We ran HSE06 on r2SCAN geometries on the recoil ejection of N from the surface of rearranged form of bare β-Si3N4(0001) (outermost N atom with 2 N-Si bonds to the surface, recoil along the outward surface normal, 1.50 nm² cell, 0 K) (remark: not checked against measurements) and found that its energy cost of removing a neutral nitrogen atom with all atomic positions fixed is 7.47 eV. We ran RPBE on r2SCAN geometries on the recoil ejection of F from the surface of dimerized Si(100) (2×1) carrying 6.8 F atoms/nm² on former H sites of an adlayer of one H per dimer atom (outermost F atom with 1 F-Si bond to the surface, recoil along the outward surface normal, 1.18 nm² cell, 0 K) (remark: the same calculation in r2SCAN missed its lab check on differences between elements' cohesive energies) and found that its energy cost of removing a neutral fluorine atom with all atomic positions fixed is 5.50 eV. We ran RPBE on r2SCAN geometries on the recoil ejection of O from the surface of uncovered MgO(100) substrate (kick 25° from the outward normal at a random open azimuth to the O atom, which has 5 O-Mg bonds to the surface and is outermost, 1.41 nm² cell at 0 K) (remark: not checked against measurements) and found that its energy cost of removing a neutral oxygen atom with all atomic positions fixed is 8.68 eV. When the recoil ejection of Cl from the surface of initially bare TiN(100), then modified (N replaced by 3 Cl: 2.8 per nm²) (kick along the outward normal to the Cl atom, which has 2 Cl-Ti bonds to the surface and is outermost, 0.71 nm² cell at 0 K) is calculated with r2SCAN+rVV10 on r2SCAN geometries (remark: not checked against measurements), the energy cost of removing a neutral chlorine atom with all atomic positions fixed is 5.11 eV. When the recoil ejection of F from the surface of Si0.5Ge0.5(100)-(2×1), with one H on each dimer atom, then modified (H replaced by F: 0.8 per nm²) (1.22 nm² slab at 0 K, F launched along the outward normal from 0.06 Å below the top atom, 1 bond to substrate Si) is calculated with r2SCAN+rVV10 on r2SCAN geometries (remark: not checked against measurements), the energy cost of removing a neutral fluorine atom with all atomic positions fixed is 5.86 eV. When the recoil ejection of Cu from the surface of bare Cu(110) surface (kick along the outward normal to the Cu atom, which has 11 Cu-Cu bonds to the surface and lies 1.14 Å below the highest atom, 0.72 nm² cell at 0 K) is calculated with r2SCAN+rVV10 on r2SCAN geometries (remark: the same calculation in r2SCAN missed its lab check on differences between elements' cohesive energies), the energy cost of removing a neutral copper atom with all atomic positions fixed is 5.25 eV. We ran r2SCAN+rVV10 on r2SCAN geometries on the recoil ejection of F from the surface of α-cristobalite SiO₂(101) with 4.9 × 10¹⁴ F atoms/cm² (kick 25° from the outward normal at a random open azimuth to the F atom, which has 1 F-Si bond to the surface and is outermost, 1.63 nm² cell at 0 K) (remark: not checked against measurements) and found that its energy cost of removing a neutral fluorine atom with all atomic positions fixed is 7.10 eV. We ran r²SCAN on the recoil ejection of Al from the surface of uncovered AlN(10-10) substrate (aluminum at a depth of 0.21 Å from the slab's highest atom, attached through 3 Al–N bonds, recoiling perpendicularly outward, 0 K, 0.93 nm² cell) (remark: not checked against measurements) and found that its energy cost of removing a neutral aluminum atom with all atomic positions fixed is 11.73 eV. We ran r2SCAN+rVV10 on r2SCAN geometries on the recoil ejection of O from the surface of bare α-MoO3(010) (outermost O atom with 1 O-Mo bond to the surface, recoil along the outward surface normal, 1.29 nm² cell, 0 K) (remark: not checked against measurements; may be a few % off, from the pseudopotentials) and found that its energy cost of removing a neutral oxygen atom with all atomic positions fixed is 6.88 eV. We ran RPBE on r2SCAN geometries on the recoil ejection of F from the surface of fluorinated monoclinic HfO2(-111), with 18.3 F per nm² (kick along the outward normal to the F atom, which has 2 F-Hf bonds to the surface and lies 0.78 Å below the highest atom, 1.31 nm² cell at 0 K) (remark: not checked against measurements) and found that its energy cost of removing a neutral fluorine atom with all atomic positions fixed is 6.71 eV. When the recoil ejection of O from the surface of bare rutile SnO2(110) (outermost O atom with 2 O-Sn bonds to the surface, recoil along the outward surface normal, 1.29 nm² cell, 0 K) is calculated with RPBE on r2SCAN geometries (remark: not checked against measurements; not converged with the k-mesh), the energy cost of removing a neutral oxygen atom with all atomic positions fixed is 4.88 eV. When the recoil ejection of O from the surface of O/W(110) at a coverage of 4.7 atoms/nm² (oxygen at a depth of 0.01 Å from the slab's highest atom, attached through 3 O–W bonds, recoiling perpendicularly outward, 0 K, 0.85 nm² cell) is calculated with r²SCAN (remark: this method missed its lab check on differences between elements' cohesive energies), the energy cost of removing a neutral oxygen atom with all atomic positions fixed is 7.44 eV.